Simulation summary

MS0 gives substitutional Ni in ε-Fe (1/36 substitution) a D(E) averaged from about 0.4 eV below to about 0.4 eV above E$_{F}$ of 0.828 states/eV per atom, a spin polarisation of the electronic states near the Fermi level of -60.16 %, a total spin moment per cell of 95.44 μ_B and a highest spin magnetic moment among all atomic sites of 2.732 μ_B. HSE06@PBE predicts that the (11-20) surface of LiBC (P63/mmc) (5.5 Å film) has an ionization energy of 4.41 eV. DFT-PBEsol predicts that B2 ScAu(110) (14.2 Å thick layer) has an E$_{surf}$ of 1.29 J/m2. r²SCAN+rVV10 gives a sheet of SbSe (C2/m) (2 layers) a calculated band gap of 0.00 eV. rSCAN gives ordered Ge$_{0.375}$Sn$_{0.125}$Si$_{0.5}$ (Cm) (remark: doubtful: it includes the strain energy of another functional's geometry) an E$_{f}$ of 0.05 eV atom⁻¹. HISS predicts that a neutral vacancy on the Ti sublattice (next to 6 Ge) in Ti$_{3}$SiGe$_{2}$ (P6$_{3}$/mmc) (supercell size: 36 atoms) has a D(E) averaged from about 0.4 eV below to about 0.4 eV above E$_{F}$ of 0.281 states/eV per atom. DFT-r2SCAN gives Cr$_{4}$AgZnTe$_{4}$Se$_{4}$ (Imm2) an E$_{f}$ of -0.58 eV atom⁻¹. PBEsol+D3 predicts that Te$_{2}$O$_{2}$SeS (Pm) has a calculated band gap of 1.41 eV. BEEF-vdW gives Cu substituting for Ni in BaNiGa2 (Cmcm) (1 in 8) a D(E) averaged from about 0.4 eV below to about 0.4 eV above E$_{F}$ of 0.566 states/eV per atom. DFT-r2SCAN predicts that a substitutional Se impurity at the Te site (next to 3 Ag and 3 Sb) in Ag$_{4}$GeSb$_{3}$Te$_{8}$ (R$\bar{3}$m) (12.5% Se doping) has an a of 8.516 Å, a lattice constant c of 20.66 Å, a mean dopant–neighbour distance over the 6 closest atoms of 2.926 Å and a ΔV$_{atom}$/V$_{atom}$ of -1.942 %. SCAN+rVV10 gives a neutral Sb-on-Zr antisite (8-fold site) in Zr5Sb3 (P63/mcm) (48-atom cell, Sb-rich) (remark: doubtful: it includes the strain energy of another functional's geometry) a formation enthalpy of 1.22 eV. WC predicts that a substitutional Ge impurity at the Al site in ordered AgAl$_{0.5}$Ga$_{0.5}$Te$_{2}$ (I$\bar{4}$) (1/4 substitution) (remark: doubtful: it includes the strain energy of another functional's geometry) has a substitution energy E$_{sub}$ of 1.51 eV. DFT-r2SCAN gives a substitutional Si impurity at the Al site (site 2 of 2) in In$_{4}$Al$_{2}$NP$_{5}$ (Pm) (1/4 substitution) an a of 6.862 Å, a lattice parameter b of 3.970 Å, a lattice constant c of 9.695 Å, a mean dopant–neighbour distance over the 4 closest atoms of 2.322 Å and a ΔV$_{atom}$/V$_{atom}$ of -0.177 %. DFT-HSE06 predicts that ZrCo$_{2}$Ni$_{4}$(101) (I4/mmm) (7.3 Å thick layer) has a calculated band gap of 0.00 eV. DFT-HSE06 predicts that Ti2NbMo3 (C2) has a D(E) averaged from about 0.4 eV below to about 0.4 eV above E$_{F}$ of 0.651 states/eV per atom. DFT-HSE06 predicts that SrNiSn$_{2}$ (P2$_{1}$/m) has a calculated band gap of 0.00 eV. MS1 predicts that a neutral Ar interstitial in AuAlS$_{2}$ (R$\bar{3}$m) (supercell size: 64 atoms) has a calculated largest E$_{g}$ near the Fermi energy of 1.501 eV and a calculated gap between the highest occupied and lowest unoccupied levels of 1.501 eV. HSE12+SOC predicts that ordered CaSe$_{0.8}$Te$_{0.2}$(001) (I4/m) (6.0 Å thick layer) has a calculated band gap of 3.48 eV. EAM (force field) gives Ni$_{7}$PtAl$_{4}$ (Pm) a polycrystalline shear modulus in the Voigt-Reuss-Hill approximation of 31.49 GPa, a Young's modulus (Voigt–Reuss–Hill average) of 85.71 GPa, an ω$_{max}$(Γ) of the simulation cell of 322.6 1/cm, a mixing enthalpy with respect to Pnma Pt$_{2}$Al and Pnma Ni$_{2}$Al of -15.28 meV atom⁻¹, a Poisson's ratio from the Hill-averaged bulk and shear moduli of 0.361 and a longitudinal acoustic velocity (polycrystalline average) of 4.339 km s⁻¹. BLYP gives a substitutional K impurity at the Sr site (next to 1 Br, 2 Cl and 3 P) in ordered Sr$_{2}$PCl$_{0.5}$Br$_{0.5}$ (P2/m) (1/16 substitution) a total spin moment per cell of 0.999 μ_B and a highest spin magnetic moment among all atomic sites of 0.268 μ_B. DFT-HSE06 predicts that MnPtSe$_{2}$S$_{2}$ (P2/m) (remark: not the ground state) has a highest spin magnetic moment among all atomic sites of 3.639 μ_B. HSE12s gives a free-standing 2D crystal of Bi$_{5}$SbS$_{3}$Te$_{6}$ (remark: doubtful) an ionization energy of 5.48 eV. DFT-PBEsol gives a neutral Sb antisite on the Pd site in PdCu$_{4}$Sb (F$\bar{4}$3m) (supercell size: 24 atoms) a D(E) averaged from about 0.4 eV below to about 0.4 eV above E$_{F}$ of 0.316 states/eV per atom. DFT-PBEsol gives the (110) surface of YbVO4 (I41/amd) (7.4 Å film) an E$_{surf}$ of 0.76 J/m2.